First-principles data

[DFT-LDA] trigonal AlBN₂ in #156, (112̄0) facet, 7.1 Å film: EA = 2.81 eV
[MACE-MPA-0 (machine-learned potential)] monoclinic Ag₄Pb₂SiGeS₈ in #5: ω_max(Γ) of the simulation cell = 500.6 cm-1
[DFT (PBEsol)] orthorhombic Si₂CGe in #31, (100) facet, 8.6 Å film: E_vac − E_VBM = 4.74 eV
[PBE+D3(BJ)] rhombohedral NaLaO₂ in #166: theoretical VBM–CBM gap = 4.03 eV
[DFT (PBE)] orthorhombic Nb₂SC in #44, (010) facet, 7.9 Å film: density of states within about 0.2 eV of the Fermi energy = 0.670 states/eV per atom
[DFT (PBEsol)] hexagonal Hf₃ZrNb₄N₈ in #187, neutral Hf on the Nb site (site 2 of 2), 32-atom cell, from the pure elements: ΔEf = -1.07 eV
[HSE06@PBE] MgO in Pm-3n, neutral Mg interstitial, 24-atom cell: theoretical HOMO-LUMO gap = 2.174 eV
[DFT (PBEsol)] Ge in I41/amd, neutral F interstitial, under +1% of biaxial strain in the (001) plane, 32-atom cell (remark: doubtful): density of states within about 0.4 eV of the Fermi energy = 0.113 states/eV per atom
[revPBE] β-Ag2Te in P21/c, (010) surface, 4.4 Å film: E_vac − E_VBM = 3.99 eV
[rev-vdW-DF2] rhombohedral CoBi₂Se₄ in #166, isolated sheet, 2 layers: magnetic moment per atom = 0.14 μB/atom
[DFT (PBE)] cubic MoCoSi in #216, (110) facet, 3.9 Å film: magnetic moment per atom = 0.10 μB/atom
[DFT-LDA] Sn₈Te₃SSe₄, isolated sheet: formation energy = -0.23 eV atom⁻¹
[DFT (PBE)] rock-salt PbS, neutral S on the Pb site, 32-atom cell: avg. 1NN radial relaxation around the defect (+ outward, − inward) = 0.030 angstrom, largest displacement of a host atom = 0.302 angstrom
[DFT (PBE)] orthorhombic Sn₃Ge₅ in #38, neutral Cu in an interstitial position, 32-atom cell: density of states within about 0.4 eV of the Fermi energy = 0.162 states/eV per atom
[MACE-MPA-0 (machine-learned potential)] trigonal TaNbSSe₃ in #156, Te dopant on a Se site (site 2 of 6), 1 in 18 (remark: doubtful: it includes the strain energy of another functional's geometry): substitution energy E_sub = 0.74 eV
[DFT (PBEsol)] monoclinic CdBiS₂I in #12: volume per atom = 26.1 Å3/atom
[ADP (force field)] bcc Nb, (111) facet, 9.4 Å film: surface energy per unit area = 2.08 J/m^2; vs observed: Nb (Im-3m): mean surface energy = 2.1 J/m² (high temperature, printed temperature unit doubtful)
[LAK] trigonal SnGe₅ in #156: density of states within about 0.4 eV of the Fermi energy = 0.031 states/eV per atom
[rev-vdW-DF2] W2STe3 in P3m1, Sb substituting for S, 1 in 4: length of lattice vector a = 3.473 angstrom, unit-cell parameter c = 13.67 angstrom, mean distance between the dopant and its 3 nearest neighbours = 2.751 angstrom, change in cell volume per atom = 1.998 %
[HSE06+D3(BJ)] AgCl in F-43m: theoretical VBM–CBM gap = 2.72 eV; vs observed: AgCl (NaCl-type, Fm-3m): band gap = 3.25 eV (single crystal, indirect, optical absorption)
[DFT-LDA] Mg₂Zn, thin (001)-oriented layer, about 10 Å thick ({0001} on the underlying hexagonal axes), with In for the outermost Mg (remark: doubtful): density of states within about 0.2 eV of the Fermi energy = 0.415 states/eV per atom
[r2SCAN+rVV10] orthorhombic Cu₂GeSe₃ in #44, (010) facet, 11.9 Å film (remark: doubtful: it includes the strain energy of another functional's geometry): surface energy per unit area = 0.44 J/m^2
[r2SCAN meta-GGA] monoclinic Cd₅ZnSe₃Te₃ in #8, neutral Cd monovacancy (site 1 of 5), 36-atom cell: avg. 1NN radial relaxation around the defect (+ outward, − inward) = -0.171 angstrom, largest displacement of a host atom = 0.392 angstrom
[DFT (PBEsol)] GeAs, isolated sheet: E_vac − E_VBM = 5.21 eV